DFT results

compound; symmetry; method; calculated bandgap [eV]; experiment
TeSe; P6_3mc, No. 186; revTPSS; 0.0; Se0.5Te0.5 (alloy, P3121): optical gap = 0.75 eV (approximate, nominal composition, optical absorption)
cubic RbPbI3; -; GW (G0W0@PBE); 1.9; -